| crystal | symmetry | case | theory | remark | result |
|---|---|---|---|---|---|
| Ti | P6_3/mmc | kink in the alternating A- and B-type close-packed steps on the (0001) surface, averaged over titanium atoms having 7 neighbors within a 3.41 Å radius and over type A and type B step edges, from high-index (-1 3 -2 18) without reconstruction, 7.2 Å between kinks, terraces of width 9.0 Å | PBEsol | - | outward relaxation perpendicular to the vicinal surface relative to the bulk-terminated position -0.17 Å; average bond length change relative to bulk -2.5 %; occupied d-band center relative to the Fermi level -0.99 eV |
| aq. Br2 oxidation of In(OH)2(H2O)-SbH2 (In-Sb bond, InSb cluster model) | - | 3 additional explicit water molecules, 1 M etchant, single-step oxidation, alternative to the lowest pathway found | ωB97M-V/SMD//B3LYP-D4 | this method missed its lab check; the metal has fewer neighbors than in many solids, so may react far more easily than its film; the metal may hold too few waters; ωB97M-V's barriers on metals are below measured ones | Gibbs energy of activation at 25 °C taken as the largest increase from the reactants or any preceding minimum 28.3 kJ/mol |
| wurtzite AlN | P6_3mc | native nitrogen interstitial (N_{i}), total spin moment of 0 μB in the +3 charge state and 1 μB in the +2 charge state | r2SCAN | one charge would lose its carrier to a band; one vibration describes it poorly; such values missed their lab check | mean number of phonons emitted (Huang–Rhys factor) on relaxing in charge state +3 from the charge +2 geometry 9.2; accepting-mode phonon energy ħΩ for charge state +3, along the +3/+2 configuration coordinate 72 meV; mean number of phonons emitted (Huang–Rhys factor) on relaxing in charge state +2 from the charge +3 geometry 18; accepting-mode phonon energy ħΩ for charge state +2, along the +3/+2 configuration coordinate 80 meV |
| HCOOH* on Ir(100) | - | - | rev-vdW-DF2 | this method missed its lab check on binding energies | ΔG_ads (harmonic approximation, 200 °C, 10 Pa) 0.35 eV; ΔG_ads (harmonic approximation, 300 °C, 10 Pa) 0.60 eV; ΔG_ads (harmonic approximation, 400 °C, 10 Pa) 0.84 eV |
| cubic Y2O3 | Ia-3 | substitutional zirconium impurity at the yttrium site (ZrY), charge 0, spin 1/2, on the Y site with 6 O at a mean 2.28 Å, about C3 symmetry, nucleus: Y with 6 O at 2.25 to 2.33 Å, 3.52 Å from the atom with the most spin, mean of 3 alike | HSE06 | hardly checked against measurements for such a metal; the isotropic part lacks core polarization | ⁸⁹Y principal hyperfine coupling constant (smallest in magnitude) -3.93 MHz; ⁸⁹Y HFC principal value (middle in magnitude) -4.17 MHz; largest-magnitude principal value of the ⁸⁹Y hyperfine tensor -4.35 MHz |
| gaseous Ti(OH)2Br2 | - | - | ωB97X-D3(BJ) | - | dipole moment μ 0.85 D |
| In-Zn-O in the amorphous phase (In:Zn at. ratio 2:1) | - | O atom (bonded to 3 In and 1 Zn; 3.20 Å from the defect) at an O vacancy with one H 4.4 Å away (charge -1; as H on metal; the missing O was bonded to 2 In and 2 Zn; the metals nearest to the vacant site are In at 1.8 Å, In at 2.0 Å, Zn at 2.2 Å, Zn at 3.2 Å and In at 3.5 Å) | r2SCAN | not checked against measurements; a learned potential made the glass; the structure isn't a minimum in HSE06; it may ionize in a larger cell; metals trap two of the electrons, and in HSE06 such forms are almost never as stable as charge +1; without the cell's charged background, about 0.2 eV higher per unit of positive charge; with the core hole its sign may differ | initial-state O 1s core-level binding energy shift relative to the O average in the defect-free film -0.27 eV; defect-induced initial-state shift in the O 1s binding energy of the same atom -0.34 eV |
| W(110), with half a layer of O in threefold hollows (2×1) | - | N atom (in C6H18HfN3; bonded to 2 C and Hf, and to W of the surface) of the adsorbed product of the step Hf(NMe2)4 → Hf(NMe2)3* + NMe2*, coverage 0.88 per nm² | RPBE ΔSCF on r2SCAN+rVV10 geometries | its lab check passed, but had no case like this; the product may have lower forms | E_B(N 1s) (E_F = 0, calibrated to one experimental line) 398.38 eV |